DFT results

| Compound | Symmetry | System | Functional | N(EF) per atom of the conductor [states/(eV atom)] |
|---|---|---|---|---|
| CoSi2 | Fm-3m, no. 225 | freestanding 0.71 nm (100) film, 5 atomic layers, Si-terminated on both sides, ordered O adlayer of 7.1 atoms/nm² on the top surface | PBEsol on rescaled r2SCAN geometries | 0.455 |